DFT results

When CuNiBa2N in P4/mmm is calculated with DFT (r2SCAN), the elastic constant (C11) is 98.1 GPa, the elastic constant (C12) is 27.3 GPa, the elastic constant (C13) is 23.3 GPa, the elastic constant (C33) is 197 GPa, the elastic constant (C44) is 18.2 GPa and the elastic constant (C66) is 19.0 GPa.

When LaPd3Ge2 in C2/m is calculated with DFT (r2SCAN), the mean Bader basin volume (La) is 21.2 Å³, the mean Bader basin volume (Pd) is 18.8 Å³ and the mean Bader basin volume (Ge) is 16.8 Å³.

We ran r²SCAN+rVV10 on C12H36Br8N6O2Pd3 in P-1 and found that its electron mass (along a) is 1.3 m_e and its electron mass (at 9° from [01−1]) is 16 m_e.

We ran DFT (r2SCAN) on dipotassium hexafluorostannate (K2SnF6) in P4_2/mnm and found that its formation energy is -2.97 eV/atom.

We ran DFT (r2SCAN) on Fe2RhPt3 in Cmmm and found that its electrons per atom (filled shells, Fe 3d) is 6.4, its band centre from the Fermi level (filled shells, Fe 3d) is -3.70 eV, its electrons per atom (filled shells, Rh 4d) is 8.3, its band centre from the Fermi level (filled shells, Rh 4d) is -2.70 eV, its electrons per atom (filled shells, Pt 5d) is 9.0 and its band centre from the Fermi level (filled shells, Pt 5d) is -3.78 eV.

When dipotassium hydrogen cyanurate (K2C3O3N3H) in Cmcm is calculated with DFT (r2SCAN), the field gradient Vzz (K) is 0.90 ×10²¹ V/m², the field gradient's asymmetry (K) is 0.56, the quadrupole coupling size (K) is 1.31 MHz, the highest NQR line (K) is 0.689 MHz, the field gradient Vzz (H) is 2.98 ×10²¹ V/m² and the field gradient's asymmetry (H) is 0.17.

When AlNi9Ge2 in P4/mmm is calculated with DFT (r2SCAN), the colour CIELAB (L*) is 86, the colour CIELAB (a*) is -2, the colour CIELAB (b*) is 6 and the colour CIELAB (C*) is 6.

When Te2O3F2 in P-1 is calculated with r²SCAN + SOC, the r2SCAN gap with the coupling is 3.77 eV.

When Sn2Pd2La in I4/mmm is calculated with DFT (r2SCAN), the colour CIELAB (L*) is 71, the colour CIELAB (a*) is 6, the colour CIELAB (b*) is 13 and the colour CIELAB (C*) is 14.

We ran DFT (r2SCAN) on AuAgPdLa in R3m and found that its wavelength (dip in reflectance) is 500 nm and its reflectance (dip in reflectance) is 44 %.

We ran DFT (r2SCAN) on Sr2Mg4Zn3Al in P-4m2 and found that its field gradient Vzz (Sr) is 1.44 ×10²¹ V/m², its field gradient's asymmetry (Sr) is 0.20, its quadrupole coupling size (Sr) is 10.6 MHz, its highest NQR line (Sr) is 1.76 MHz, its field gradient Vzz (Al) is -1.78 ×10²¹ V/m² and its field gradient's asymmetry (Al) is 0.00.

We ran hybrid DFT (HSE06) on AuNaC2 in P4/mmm and found that its theoretical band gap is 1.79 eV.